fluorinated (-111)-oriented slab of monoclinic HfO2 with 18.3 × 10¹⁴ fluorine atoms per cm², reaction Hf(HCOO)3* + F* + HCOOH(g) → Hf(HCOO)4* + HF(g) at a top Hf atom (originally bonded to already come out onto the surface, 6.3 Å from its site, and has 6 F), in a rebuilt form of the surface, 1.31 nm² cell
functional: RPBE//r2SCAN+rVV10
remark: not checked against measurements; the surface has many rebuilt forms, and lower ones may exist; the surface is metastable, as it has a lower form
reaction energy of the ligand's uptake: 0.21 eV

one V adatom on free-standing monolayer h-BN with a four-atom hole (one N and its three neighbours) whose 6 rim atoms each carry one H
functional: rev-vdW-DF2 on r2SCAN+rVV10 geometries
remark: the same calculation in r2SCAN+rVV10 missed its lab check
binding energy (at its deepest site, against the free atom, positive if bound): 0.80 eV
energy relative to the free atom (at the transition state for passing through): 0.11 eV
energy relative to an adatom on the pristine sheet (at its deepest site): -0.03 eV
energy relative to an adatom on the pristine sheet (at the transition state for passing through): 0.88 eV

amorphous MoO3 slab with a surface OH density of 4.1 per nm², modeling the native oxide on molybdenum, reaction O-H* + HfI4 → O-HfI3* + HI, 1.46 nm² cell
functional: HSE06-D3(BJ)//r2SCAN+rVV10
remark: r2SCAN+rVV10 missed its lab check on barriers; includes a rearrangement of the surface; one patch of a glass that a learned potential made
activation barrier (from the adsorbed state): 0.51 eV

amorphous-phase InGaZnO4, O atom (neighbours Ga at 1.86 Å (which has 4 O), Zn at 1.95 Å (4 O), In at 2.13 Å (6 O); 1.99 Å from the defect) at an O vacancy (charge +2; the missing O was bonded to 2 Ga and 1 Zn; nearest metals Ga at 2.1 Å, Zn at 2.2 Å, Ga at 2.6 Å, Zn at 3.0 Å and In at 3.2 Å), 1 eV broadening, energy scale calibrated to ZnO's measured peak
functional: r2SCAN with half a core hole
remark: such values missed their lab check; a learned potential made the glass
onset of the O K-edge absorption (where the cross-section reaches 0.25 Mb): 531.70 eV
centroid of the O K-edge absorption (over 528 to 548 eV): 538.64 eV
peak energy of the O K-edge absorption (1st of 4 peaks): 533.7 eV
peak energy of the O K-edge absorption (2nd of 4 peaks): 536.7 eV
peak energy of the O K-edge absorption (3rd of 4 peaks): 538.7 eV
peak energy of the O K-edge absorption (4th of 4 peaks): 541.7 eV

Ru-Al compound RuAl in Pm-3m, bound Cl–vacancy pair, with the vacancy on the Ru site,, Cl next to 8 Al and 3 Ru
functional: r2SCAN
remark: rough, from a coarse k-mesh
relaxation volume: 7.9 Å³

dissociation of adsorbed CHC into adsorbed C2 and adsorbed H on the Ru/Si-terminated (110) surface of CsCl-type RuSi
functional: rev-vdW-DF2
remark: this method missed its lab check; the surface itself rearranges
activation barrier from the adsorbed reactant: 1.57 eV

otherwise clean Ge(001)-2×1, with its top layer of Si, reaction H* + H* → H2(g) (recombinative desorption) at neighbouring atoms of two dimers in one row (Si-H and Si-H), 2.56 nm² cell
functional: RPBE//r2SCAN+rVV10
remark: not checked against measurements; a bare dimer is flat rather than buckled in some state; a state with two lone dangling bonds may have a lower, spin-polarized form
reaction energy (to the separated products): 1.31 eV
reaction energy (to the adsorbed products, before desorption): 1.80 eV

a-Al2O3 with an OH site density of 7.2 sites/nm², reaction O-H* + SiMe2(nOct)(NMe2) → O-SiMe2(nOct)* + HNMe2 (SiMe2(nOct)(NMe2) = (dimethylamino)dimethyl(octyl)silane), 2.22 nm² cell
functional: r2SCAN+rVV10
remark: not checked against measurements; one patch of a glass that a learned potential made; the slab has a lower form
reaction energy (from the separated reactants to the adsorbed products): -1.58 eV
reaction energy (from the separated reactants to the separated products): -1.08 eV
reaction energy (from the separated reactants to the separated products, with the surface annealed): -1.29 eV
desorption energy of the gaseous product: 0.50 eV